Simulation summary

A sulfur-for-nitrogen substitution next to a carbon-for-boron substitution in BN (F$\bar{4}$3m, #216) (charge +1, spin 1/2, about C3v symmetry, nucleus: N with 4 B at 1.53 to 1.58 Å, 4.39 Å from the atom with the most spin, mean of 3 alike) was studied in DD-PBE0 on HSE06 geometries, where its isotropic hyperfine parameter A$_{iso}$ of ¹⁴N equals 4.20 MHz, its ¹⁴N anisotropic hyperfine constant b (A∥ = a + 2b) equals 0.45 MHz and its local spin population from Voronoi analysis equals 0.010 electrons.

Within PBEsol on HSE06 geometries, interstitial Ir in beta-Si3N4 (P63/m) (charge -2, spin 1/2, about C3h symmetry, nucleus: N with 3 Si at 1.73 to 1.79 Å, 2.57 Å from the atom with the most spin, mean of 3 alike) (remark: this charge is never the stable one) is found to have an isotropic hyperfine parameter A$_{iso}$ of ¹⁴N of 9.80 MHz, a ¹⁴N anisotropic hyperfine constant b (A∥ = a + 2b) of 3.74 MHz, a ¹⁴N nuclear quadrupole coupling constant of -1.20 MHz and a local spin population from Voronoi analysis of 0.071 electrons.

A nitrogen self-interstitial next to a germanium-for-aluminum substitution in AlN (charge +1, spin 1/2, about Cs symmetry, nucleus: N with 1 N at 1.34 Å, 1 Ge at 1.83 Å and 1 Al at 1.88 Å, part of the defect and with the most spin) was studied in r2SCAN on HSE06 geometries (remark: in a test radical the isotropic part was over 25% off the all-electron value), where its isotropic hyperfine parameter A$_{iso}$ of ¹⁴N equals 36.2 MHz and its ¹⁴N anisotropic hyperfine constant b (A∥ = a + 2b) equals 29.9 MHz.

Within HSE06, a nitrogen self-interstitial next to an iron-for-gallium substitution in GaN (charge +2, spin 2, about C1 symmetry, nucleus: N with 1 Fe at 1.93 Å and 3 Ga at 1.96 Å, 1.93 Å from the atom with the most spin) (remark: may be spin-contaminated) is found to have an isotropic hyperfine parameter A$_{iso}$ of ¹⁴N of 5.14 MHz, a ¹⁴N anisotropic hyperfine constant b (A∥ = a + 2b) of 1.15 MHz, a ¹⁴N nuclear quadrupole coupling constant of -0.72 MHz, an asymmetry parameter of the electric-field-gradient (EFG) tensor of 0.28, a local spin population from Voronoi analysis of 0.182 electrons and a s-orbital spin population in the atom's PAW sphere of 0.008 electrons.

Within DD-PBE0 on HSE06 geometries, the lithium interstitial next to a nitrogen-for-oxygen substitution in monoclinic HfO$_2$ (charge -1, spin 1/2, on the O site with 4 Hf at a mean 2.20 Å, about C1 symmetry, nucleus: N with 1 Li at 2.04 Å and 4 Hf at 2.13 to 2.23 Å, part of the defect, 3.95 Å from the atom with the most spin) (remark: this charge is never the stable one) is found to have an isotropic hyperfine parameter A$_{iso}$ of ¹⁴N of -0.88 MHz, a ¹⁴N anisotropic hyperfine constant b (A∥ = a + 2b) of 0.09 MHz, a ¹⁴N nuclear quadrupole coupling constant of 0.53 MHz and a local spin population from Voronoi analysis of 0.002 electrons.

A nitrogen-for-oxygen substitution next to a nitrogen-for-oxygen substitution in A-type La$_2$O$_3$ (charge +1, spin 1/2, on the O site with 6 La at a mean 2.73 Å and the O site with 4 La at a mean 2.39 Å, about Cs symmetry, nucleus: N with 1 N at 1.36 Å and 3 La at 2.34 to 2.50 Å, part of the defect, 1.36 Å from the atom with the most spin) was studied in DD-PBE0 on HSE06 geometries (remark: this charge is never the stable one), where its isotropic hyperfine parameter A$_{iso}$ of ¹⁴N equals 8.35 MHz, its ¹⁴N anisotropic hyperfine constant b (A∥ = a + 2b) equals 18.5 MHz, its ¹⁴N nuclear quadrupole coupling constant equals -4.05 MHz and its local spin population from Voronoi analysis equals 0.389 electrons.

Within PBEsol on HSE06 geometries, a nitrogen-for-oxygen substitution next to a nitrogen-for-oxygen substitution in theta-Al$_2$O$_3$ (charge -1, spin 1/2, on the O site with 3 Al at a mean 1.79 Å and the O site with 3 Al at a mean 1.79 Å, about C2h symmetry, nucleus: N with 3 Al at 1.78 to 1.85 Å, part of the defect and with the most spin, mean of 2 alike) (remark: this charge is never the stable one) is found to have an isotropic hyperfine parameter A$_{iso}$ of ¹⁴N of 32.6 MHz, a ¹⁴N anisotropic hyperfine constant b (A∥ = a + 2b) of 21.6 MHz, a ¹⁴N nuclear quadrupole coupling constant of 2.32 MHz and a local spin population from Voronoi analysis of 0.446 electrons.